Calculated properties

With HSE06, we obtain for the Si-H pair (Si$_\text{Ga}$–H$_\text{i}$) in zinc blende GaP (charge +1, spin 1/2, about C3v symmetry, nucleus: Ga with 4 P at 2.34 to 2.37 Å, 6.49 Å from the atom with the most spin, mean of 3 alike) (remark: this charge is never the stable one; the isotropic part lacks core polarization) a ⁶⁹Ga A-tensor eigenvalue of least magnitude of 45.1 MHz, a middle principal value of A(⁶⁹Ga) by magnitude of 46.0 MHz and a largest-magnitude principal value of the ⁶⁹Ga hyperfine tensor of 54.9 MHz.
Calculations on the F-vacancy pair (F$_\text{O}$–V$_\text{Ga}$) in monoclinic Ga$_{2}$O$_{3}$ (Ga site with 4 O neighbours at a mean 1.84 Å and O site with 3 Ga neighbours at a mean 1.91 Å, magnetic moment 3 μ_B at q = +1 and 2 μ_B at q = 0, metastable configuration at q = 0) with r2SCAN (remark: the spin is unsure; such values missed their lab check) yield an effective vibrational energy ħΩ of the charge +1 state along the +1/0 configuration coordinate of 33 meV, a reorganization energy in charge state 0, from the optimized geometry of charge state +1 of 0.97 eV, a Huang–Rhys factor for lattice relaxation after the charge-state change +1 → 0, evaluated in charge state 0 of 21, an effective vibrational energy ħΩ of the charge 0 state along the +1/0 configuration coordinate of 39 meV and an emission linewidth at 0 K for electron capture by the +1 charge state of 0.47 eV.
Calculations on interstitial H in monoclinic ZrO2 (P21/c) (charge +1, no free-carrier scattering, 1e20 defects/cm³) with HSE06 (partly with r2SCAN force constants) + T-matrix and Boltzmann transport (remark: the same calculation in r2SCAN missed its lab check on dopants that give free carriers; the defect's scattering is probably a little low; the host's anharmonic force constants fit less well than usual) yield a mean phonon-defect scattering rate at 1.5 THz (force-constant perturbation only) of 0.31 ns⁻¹, a mean phonon-defect scattering rate at 2 THz (force-constant perturbation only) of 0.88 ns⁻¹, a mean phonon-defect scattering rate at 4 THz (force-constant perturbation only) of 25 ns⁻¹, a mean phonon-defect scattering rate at 6 THz (force-constant perturbation only) of 41 ns⁻¹ and a mean phonon-defect scattering rate at 8 THz (force-constant perturbation only) of 60 ns⁻¹.
With rev-vdW-DF2, we obtain for the band of the antisymmetric deformation of CH3 bonded to Si (4 modes per cell) at the reacting site after the step O-H* + SiMe3(OEt) → O-SiMe2(OEt)* + CH4 on α-cristobalite SiO2(101) with 4.9 single silanols per nm² (1.6 nm² cell) (remark: such values missed their lab check in r2SCAN+rVV10; the product may have lower forms) a harmonic vibrational frequency (intensity-weighted average) of 1405 1/cm.
With rev-vdW-DF2, we obtain for Ir substituting for one Si atom at a depth of 2.3 Å in Mo/Si-terminated tetragonal MoSi$_{2}$(110) (remark: this method missed its lab check on pure metals) an E$_{f}$(Ir_Si) with respect to solid Ir and Si of 2.19 eV and an energy change on moving the impurity to this site from an equivalent site 4.5 Å below the surface of -0.60 eV.
With RPBE on rescaled PBEsol geometries, we obtain for the solute Ru on the (111) surface of Rh (Fm-3m) (unreconstructed, with the B step (close-packed, with a triangular microfacet), on the vicinal (332) surface with terraces 12.3 Å wide, one Ru per 8.0 Å of step, with Ru as an adatom on the terrace, in an hcp hollow) (remark: relaxed with another moment than this method's) a μ(Ru) of 1.1 μB.
With HSE06, we obtain for a Ga-site vacancy close to the interface of SiO$_{2}$ on the polar Al$_{0.25}$Ga$_{0.75}$N faces (depth 3.9 Å in Al$_{0.25}$Ga$_{0.75}$N, interface 2 = N-polar (000$\bar{1}$) Al$_{0.25}$Ga$_{0.75}$N meeting SiO$_{2}$, 4 N nearest neighbours) (remark: one site in one model; a broken-symmetry spin state; this method missed its lab check) an effective Hubbard correlation energy U of the defect at charge 0 of 0.56 eV.
With r2SCAN, we obtain for an In atom (bonded to 5 O; 3.22 Å from the defect) at interstitial H (charge +1; as a hydroxyl; nearest metals Zn at 2.3 Å, In at 2.6 Å, In at 2.7 Å, In at 2.7 Å and In at 2.8 Å) in amorphous oxide of In and Zn in the atomic ratio 2:1 (remark: such values missed their lab check, which had only other elements; a learned potential made the glass; the structure isn't a minimum in HSE06) a QCC C_Q for In-115 of -142 MHz and a η$_{Q}$ of 0.55.
With HSE06 at r2SCAN's lattice, we obtain for the vacancy-H pair (V$_\text{C}$–H$_\text{i}$) in 3C-SiC (F$\bar{4}$3m) (3C polytype, charge 0, C2v symmetry, local vibrational mode: the 2nd highest of 2, a bend or wag of H across its bonds to Si and Si) a harm. freq. of 1066 1/cm.
Calculations on nitrogen vacancy near the Si$_{3}$N$_{4}$/Si(111) interface (0.8 Å from interface 1 on the amorphous Si$_{3}$N$_{4}$ side, bonded to 3 Si atoms, E$_{F}$ at the valence-band top of Si, relative to molecular N$_{2}$) with HSE06 (remark: one site in one model; not checked against measurements) yield an E$_{form}$(q = +1) of 2.34 eV, an E$_{form}$(q = 0) of 3.69 eV and an E$_{form}$(q = -1) of 4.67 eV.
Calculations on Ca on Zn's site in ZnTe (F-43m) with HSE06 yield an only stable charge state of 0.00 e.
With r2SCAN, we obtain for an In atom (bonded to 5 O; 2.69 Å from the defect) at an O vacancy holding one H (charge -1; as H on metal; the missing O was bonded to 3 In and 1 Zn; nearest metals In at 1.6 Å, In at 2.0 Å, Zn at 2.1 Å, In at 2.7 Å and In at 3.4 Å) in In-Ga-Zn oxide (amorphous, 5:1:3 metal atomic ratio) (remark: such values missed their lab check, which had only other elements; a learned potential made the glass; it may ionize in a larger cell; metals trap two of the electrons, and in HSE06 such forms are almost never as stable as charge +1) a QCC C_Q for In-115 of -180 MHz and a η$_{Q}$ of 0.78.